DFT results

Within PBE, Sr2HfSnO6 (C2/m, monoclinic) (remark: without LO-TO splitting) is found to have a highest optical phonon frequency at Γ of 757 cm⁻¹. Ce2RuAlO6 (P4/mmm, tetragonal) was studied in SevenNet-l3i5 (machine-learned potential) (remark: without LO-TO splitting), where its highest optical phonon frequency at Γ equals 680 cm⁻¹.